{"formula": "the reaction cyclo[CH(SiI3)CHCHCHCH]* → (Cp)* + SiI3* on Si-terminated NiSi2(111)", "xc": "harmonic transition-state theory on rev-vdW-DF2", "remark": "this method missed its lab check on barriers; a lower path, on which other bonds change too, may exist", "log10 of the forward rate constant in s⁻¹ (200 °C)": -0.4, "log10 of the forward rate constant in s⁻¹ (300 °C)": 2.3, "log10 of the forward rate constant in s⁻¹ (400 °C)": 4.1, "log10 of the backward rate constant in s⁻¹ (300 °C, per site at unit coverages)": -2.6, "log10 of the reaction probability per collision from the gas (300 °C)": -3.4}
{"formula": "cubic In4AsP3", "sg": "P-43m", "case": "Mo_i, ordered alloy", "xc": "HSE06", "remark": "a lower state may be missing; less sure for a partly filled d or f shell; a charge may not be stable; this method missed its lab check", "transition level above valence band (+1/0) [eV]": 0.96, "transition level below conduction band (+1/0) [eV]": 0.19}
{"formula": "reaction cyclo[CH(Si)CHCHCHCH]* → (Cp)* + Si* on Si-terminated ZrSi2(021) (axes c < a < b)", "xc": "harmonic transition-state theory on rev-vdW-DF2", "remark": "this method missed its lab check on barriers; the saddle has no imaginary mode on a rigid slab", "log10 of the forward rate constant in s⁻¹ (200 °C)": 9.1, "log10 of the forward rate constant in s⁻¹ (300 °C)": 9.7, "log10 of the forward rate constant in s⁻¹ (400 °C)": 10.0, "log10 of the backward rate constant in s⁻¹ (300 °C, per site at unit coverages)": 8.4}
{"formula": "Al2O3 with an amorphous structure", "case": "reaction Al-O + NH3 → Al-NH2 + H-O of one molecule with one Al-O bond, bond selected as typical, Al–O distance 1.77 Å, first shell of 4 O for the attacked Al and 3 Al for the leaving O, Al–O–Al angles involving the bond 115°, 118°", "xc": "PBE0-D3(BJ) on r²SCAN+rVV10 geometries", "remark": "barely checked against measurements; a learned potential made the glass; other bonds change too; probably about 0.2 eV too low, to judge by coupled cluster on molecules; the search is unsure in glasses with a metal; includes the molecule's move from another atom, where it may react more easily; the attacked bond doesn't fully break; a higher saddle may lie on the way", "activation barrier (from the molecule's lowest state beside the bond) [eV]": 1.33}
{"formula": "Cr3Si-type Mo3Si", "xc": "rev-vdW-DF2", "shortest Mo-Mo distance [Å]": 2.446, "shortest Mo-Si distance [Å]": 2.734}
{"formula": "bixbyite In2O3", "sg": "Ia-3", "case": "Zn on In's site, charge -1, on the In site with 6 O at 2.18 Å", "xc": "r2SCAN", "remark": "such values missed their lab check, which had only other elements", "initial-state In 3d binding-energy shift from the perfect crystal (mean over 6 atoms 3.3 Å from the defect's centre) [eV]": -0.43, "initial-state In 3d binding-energy shift from the perfect crystal (mean over 3 atoms 3.8 Å from the defect's centre) [eV]": -0.33}
{"formula": "a-InGaZnO (In:Ga:Zn = 1:2:1)", "case": "Ga atom (bonded to 4 O; 3.19 Å from the defect) at an O vacancy (charge 0; the missing O was bonded to 1 In, 2 Ga and 1 Zn; nearest metals Ga at 1.6 Å, In at 1.6 Å, Zn at 1.9 Å, Ga at 3.2 Å and Ga at 3.2 Å)", "xc": "r2SCAN", "remark": "not checked against measurements; a learned potential made the glass; includes a lasting rearrangement of the glass; with the core hole its sign may differ", "initial-state Ga 1s binding-energy shift (relative to its element's mean in the defect-free film) [eV]": 0.03, "initial-state Ga 1s binding-energy shift (relative to the same atom without the defect) [eV]": 0.23}
{"formula": "surface reaction Me-amd(ads) + CH3OH(ads) → HMe-amd(ads) + CH3O(ads) on Ru(0001)", "case": "HMe-amd: N,N'-dimethylacetamidine, Me-amd: N,N'-dimethylacetamidinate", "xc": "rev-vdW-DF2", "O-H distance in the transition state (breaking bond) [Å]": 1.19, "N-H distance in the transition state (forming bond) [Å]": 1.31, "magnitude of the transition state's imaginary frequency (rigid slab) [cm-1]": 755, "net Bader charge on the adsorbate in the transition state [e]": -0.65, "zero-point correction to the forward barrier [eV]": -0.12}
{"formula": "Ti(C6H6) on the silicon-terminated (021) surface of C49-phase TiSi2 (lattice parameters a < c < b)", "xc": "RPBE//rev-vdW-DF2", "remark": "the same calculation in rev-vdW-DF2 missed its lab check", "formation energy (against Ti(s), CH4(g) and H2(g)) [eV]": 5.41}
{"formula": "the reaction H2O* + Cl* → HCl* + OH* on Co(0001)", "xc": "optB88-vdW//rev-vdW-DF2", "remark": "the same calculation in rev-vdW-DF2 missed its lab check", "activation barrier from the separately adsorbed reactants [eV]": 1.17}
{"formula": "gas-phase dissociative ionization e⁻ + ZrCl2(NMe2) → ZrCl2⁺ + NMe2 + 2 e⁻", "xc": "PBE0-D3(BJ)//ωB97X-D3(BJ)", "remark": "not checked against measurements", "thermochemical threshold energy at 0 K [eV]": 11.24}
{"formula": "cubic ScAl3", "sg": "Pm-3m", "case": "isolated 0.94 nm thick (111) slab, at 300 K, for charge transport in the [10-1] direction in a slab of 4 atomic planes", "xc": "RPBE on rescaled r²SCAN geometries", "remark": "not checked against measurements", "ballistic conductance per width [G₀/nm]": 6.11, "ballistic conductance per cross-sectional area [×10¹⁵ S/m²]": 0.495, "ratio to the bulk's ballistic conductance per area": 0.882, "ratio to the bulk's conductivity (at the same constant relaxation time)": 0.443}
{"formula": "[Ni(S2O3)(H2O)5] dissolved in water", "case": "octahedral, triplet, ligand bound by 1 S; ligand, in any protonation state: thiosulfate", "xc": "ωB97M-V/SMD//B3LYP-D4 with 12 explicit outer waters", "total intrinsic atomic orbital charge on the outer waters [e]": 0.11}
{"formula": "quartz-type GeO2", "case": "Al_i", "xc": "r²SCAN with HSE06 band edges", "remark": "a lower state may be missing; a further charge may be stable", "highest stable charge [e]": 3, "lowest stable charge [e]": 1}
{"formula": "O-site N in amorphous Ga-Zn mixed oxide ([Ga]:[Zn] = 1:5)", "case": "on a fourfold-coordinated O site with Zn neighbors at 1.89, 1.94, 1.96 and 2.19 Å in the defect-free host", "xc": "r2SCAN", "remark": "a learned potential made the glass; not checked against measurements, and a related check on crystals missed; the RPA puts such levels lower in energy; one site in one model", "transition level below conduction band (+1/-1) [eV]": 0.64}
{"formula": "beta-Ga2O3", "sg": "C2/m", "case": "C_O-C_O associate, charge -2, at a 3-fold site of O, Ci but nearly C2h symmetry, local vibrational mode: the 2nd highest of 3, shared by the defect's C and C", "xc": "RPBE at r²SCAN's lattice", "remark": "its lab check passed, but had no case like this; may lie within the host's longitudinal optical band", "harmonic wavenumber [cm-1]": 847}
{"formula": "amorphous Si2N2O with one added Sb atom", "case": "charge state 0, averaged over cells", "xc": "r2SCAN", "remark": "a learned potential made the glass; the guest binds to a flaw of the glass in some cells", "Bader charge of Sb (at the start of migration) [e]": 0.55, "net spin moment (at the start of migration) [μB]": 1, "distance from Sb to its nearest atom (at the start of migration) [Å]": 2.10, "strain energy of the glass (at the start of migration) [eV]": 3.10}
{"formula": "perovskite CaTiO3 supercell of 8 formula units with 1 Ti replaced by Sc and another 1 by Nb", "case": "most stable configuration found, fully relaxed cell, P1 symmetry", "xc": "DD-PBE0 on r²SCAN+rVV10 geometries", "remark": "not checked against measurements", "calculated band gap [eV]": 3.8}
{"formula": "gaseous Zn(OMe)", "case": "name: methoxozinc", "xc": "B2GP-PLYP-D3(BJ)//ωB97X-D3(BJ)", "remark": "not checked against measurements", "vertical ionization energy [eV]": 8.42, "vertical electron affinity [eV]": 1.44, "adiabatic electron affinity [eV]": 1.62, "anion vertical detachment energy [eV]": 1.82}
{"formula": "ZrO2:Ge (Pca2₁, Ge on 6.25% of cation sites)", "case": "(111) thin film, in-plane biaxial strain +2%, one Zr30Ge2O64 quasirandom supercell, homogeneous ferroelectric switching along the Pbcm path in which O²⁻ penetrates the cation planes", "xc": "r²SCAN+rVV10", "remark": "this method missed its lab check; the polar phase is strongly distorted; real films switch at far lower fields", "intrinsic coercive field from the path's steepest slope (forward) [MV/cm]": 19.3, "intrinsic coercive field from the path's steepest slope (backward) [MV/cm]": 16.9}
{"formula": "Ir(111), with a quarter layer of O in fcc hollows (2×2)", "case": "Cl atom (in Cl2Si; bonded to Si, and to Ir of the surface) of reacted SiHCl3 (split into Cl2Si (on Ir and O), H (on O) and Cl (on Ir)), coverage 0.98 per nm²", "xc": "r²SCAN ΔSCF on r²SCAN+rVV10 geometries", "remark": "not checked against measurements; other products may be lower", "core-level Cl 2p3/2 binding-energy shift (relative to Cl bonded to Si in gaseous SiHCl3, after adding the adsorbate-free surface's work function) [eV]": -1.97, "initial-state part of the Cl 2p3/2 shift (relative to Cl bonded to Si in gaseous SiHCl3, after adding the adsorbate-free surface's work function) [eV]": 1.06, "final-state (screening) part of the Cl 2p3/2 shift (relative to Cl bonded to Si in gaseous SiHCl3, after adding the adsorbate-free surface's work function) [eV]": -3.03}
{"formula": "the gas-phase dissociative electron attachment e⁻ + [LiBr]2 → LiBr⁻ + LiBr", "xc": "CCSD(T)//ωB97X-D3(BJ)", "remark": "not checked against measurements", "thermochemical threshold energy at 0 K [eV]": 1.40}
{"formula": "Ni", "case": "Al_Ni", "xc": "RPBE", "local moment on the solute [μB]": -0.1, "change in the total moment from the defect [μB]": -2.3}
{"formula": "a-InGaZnO (In:Ga:Zn = 2:1:2)", "case": "O atom (bonded to 2 In and 2 Zn; 3.17 Å from the defect) at an O vacancy (charge 0; the missing O was bonded to 1 In, 1 Ga and 1 Zn; nearest metals Ga at 1.5 Å, Zn at 1.6 Å, In at 2.2 Å, Zn at 3.3 Å and Zn at 3.4 Å)", "xc": "LAK on r²SCAN geometries", "remark": "such values missed their lab check; a learned potential made the glass", "quadrupole coupling C_Q of ¹⁷O [MHz]": 1.66}